Cu-containing Σ7 (0001) CSL twist boundary in hcp Ru, dopant on Ru site, 0.75 dopant atoms/nm² by r2SCAN -> shortest Cu-Ru distance 2.46 Å, Bader charge of the Cu solute 0.05 e, expansion normal to the boundary, relative to the clean one 0.00 Å